First-principles data

## pristine Ru(0001) compared to a-HfO₂ with a surface OH density of 6.7 per nm², initial uptake of RuO4 with no inhibitor, precursor supplied at 10 Pa
transition-state theory on rev-vdW-DF2//r2SCAN+rVV10 (no better than guessing on published processes) results
remark: this method missed its lab check on sticking probabilities; first steps on ideal surfaces, not a film's selectivity; one patch of a glass that a learned potential made; the limits are for a further step that takes 1 s or no time; this approach missed its lab check on selectivity; uptake on Ru(0001) may be too high
lower limit of log10 of the uptake-rate ratio Ru(0001)/HfO₂ at 150 °C: 12.6
lower limit of log10 of the uptake-rate ratio Ru(0001)/HfO₂ at 250 °C: 11.1
lower limit of log10 of the uptake-rate ratio Ru(0001)/HfO₂ at 350 °C: 10.0
upper bound on log10 of the uptake-rate ratio, Ru(0001) to HfO₂, at 150 °C: 21.7
upper bound on log10 of the uptake-rate ratio, Ru(0001) to HfO₂, at 250 °C: 21.0
upper bound on log10 of the uptake-rate ratio, Ru(0001) to HfO₂, at 350 °C: 20.5